According to vdW-DF2, rutile (titanium dioxide) (+3% biaxial strain in the (110) plane) has an energy relative to the unstrained cell of 30.41 meV/atom and a mean in-plane stress, positive in tension of 13.64 GPa.
According to MACE-MPA-0+D3(BJ) (machine-learned potential), MgCdZnO3 (Cm) (+3% uniaxial strain along [001]) has an energy relative to the unstrained cell of 1.689 meV/atom and a uniaxial stress, positive in tension of 1.438 GPa.
At the PET-MAD-S 1.6 (machine-learned potential) level, cobalt digermanide (No. 64) (+0.5% biaxial strain in the (001) plane) shows an energy relative to the unstrained cell of 0.477 meV/atom and a mean in-plane stress, positive in tension of 1.122 GPa.
According to PET-OMat-S (machine-learned potential), CuGaS4Zn2 (No. 121) (+1.5% uniaxial strain along [001]) has an energy relative to the unstrained cell of 0.846 meV/atom and a uniaxial stress, positive in tension of 0.919 GPa.
According to CHGNet 0.3.0 (machine-learned potential), O8Ti3V (No. 71) (+0.5% uniaxial strain along [010]) has an energy relative to the unstrained cell of 0.246 meV/atom and a uniaxial stress, positive in tension of 1.421 GPa.
At the CHGNet 0.3.0 (machine-learned potential) level, barium zincate (No. 152) (-0.75% biaxial strain in the (0001) plane) shows an energy relative to the unstrained cell of 0.607 meV/atom and a mean in-plane stress, positive in tension of -0.772 GPa.
At the PET-OMat-S (machine-learned potential) level, Ge6Nb5Ta5 (No. 8) (+2.4% shear strain between [010] and [100]) shows an energy relative to the unstrained cell of 3.922 meV/atom and a shear stress of 3.086 GPa.
At the SevenNet-l3i5+D3(BJ) (machine-learned potential) level, Ge2N4Si (No. 6) (+3% biaxial strain in the (001) plane, other dimensions held) shows an energy relative to the unstrained cell of 27.81 meV/atom and a mean in-plane stress, positive in tension of 11.94 GPa.
According to GGA-PBEsol, indium(I) chloride (No. 63) (-2.4% uniaxial strain along [010]) has an energy relative to the unstrained cell of 1.253 meV/atom and a uniaxial stress, positive in tension of -0.584 GPa.
According to GGA-PBE, a two-dimensional crystal of MoS4W (+0.75% uniaxial strain along a shortest lattice vector) has an energy relative to the unstrained cell of 0.588 meV/atom and a uniaxial stress, positive in tension of 0.955 N/m.
At the PET-OMat-S+D3(BJ) (machine-learned potential) level, AsBrCdHg (No. 160) (-1.2% uniaxial strain along [0001]) shows an energy relative to the unstrained cell of 0.562 meV/atom and a uniaxial stress, positive in tension of -0.490 GPa.
According to PET-OMAD-S+D3(BJ) (machine-learned potential), Ga5AlN6 (Cm) (+1.5% biaxial strain in the (001) plane) has an energy relative to the unstrained cell of 5.243 meV/atom and a mean in-plane stress, positive in tension of 4.995 GPa.
At the GGA-PBE level, silica (No. 5) (-0.75% biaxial strain in the (001) plane) shows an energy relative to the unstrained cell of 0.845 meV/atom and a mean in-plane stress, positive in tension of -0.858 GPa.
At the PET-OMAD-S+D3(BJ) (machine-learned potential) level, zinc tungstate (No. 13) (+4.5% shear strain between [100] and [010]) shows an energy relative to the unstrained cell of 2.366 meV/atom and a shear stress of 1.638 GPa.
At the PET-OMat-S (machine-learned potential) level, LaNi2As2 (P4/nmm) (-1.2% biaxial strain in the (001) plane) shows an energy relative to the unstrained cell of 2.266 meV/atom and a mean in-plane stress, positive in tension of -1.801 GPa.
According to GGA-PBE, GaIn3N4 (No. 6) (+1% biaxial strain in the (001) plane) has an energy relative to the unstrained cell of 2.010 meV/atom and a mean in-plane stress, positive in tension of 2.244 GPa.